DFT results

MoVSi (space group Ima2) by PBEsol (remark: without LO-TO splitting) → maximum zone-center phonon frequency (no LO-TO splitting) 507 cm-1
HgSn3Pb2S6 (space group Cm) by PBEsol (remark: without LO-TO splitting) → maximum zone-center phonon frequency (no LO-TO splitting) 258 cm-1
Cs2Na2ZrS3Se (space group P1), on the lattice of Cs2Ag2ZrS3Se by r2SCAN (remark: without LO-TO splitting) → maximum zone-center phonon frequency (no LO-TO splitting) 392 cm-1
Sn2HgMgP4 (space group I-4), -0.8% uniaxial strain along [001] by PBEsol (remark: without LO-TO splitting) → maximum zone-center phonon frequency (no LO-TO splitting) 362 cm-1
HgCu2GeSTe2Se (space group Cm) by PET-OMat-S (machine-learned potential) (remark: without LO-TO splitting) → maximum zone-center phonon frequency (no LO-TO splitting) 295 cm-1
WSrBa2O6 (space group Fm-3m), on the lattice of Ba2CaWO6 by PET-OMat-S (machine-learned potential) (remark: without LO-TO splitting) → maximum zone-center phonon frequency (no LO-TO splitting) 868 cm-1
Ru2Zr2Ca (space group I4/mmm) by HSE06 (remark: without LO-TO splitting) → maximum zone-center phonon frequency (no LO-TO splitting) 240 cm-1
Al2PtMo (space group P4/mmm) by HSE06 (remark: doubtful: differences from other cells or methods may come from unequal k-meshes, smearings or other settings; without LO-TO splitting) → maximum zone-center phonon frequency (no LO-TO splitting) 345 cm-1
MgK2C2O6 (space group R-3m) by r2SCAN (remark: without LO-TO splitting) → maximum zone-center phonon frequency (no LO-TO splitting) 1446 cm-1
Hf2GaAl (space group Fm-3m) by PBEsol (remark: without LO-TO splitting) → maximum zone-center phonon frequency (no LO-TO splitting) 242 cm-1
Ti3S2Se3Te (space group P3m1), +5.4% shear strain between [11-20] and [1-100] by rVV10 (remark: without LO-TO splitting) → maximum zone-center phonon frequency (no LO-TO splitting) 334 cm-1
LaZr2NbO8 (space group I-4) by PBEsol (remark: without LO-TO splitting) → maximum zone-center phonon frequency (no LO-TO splitting) 777 cm-1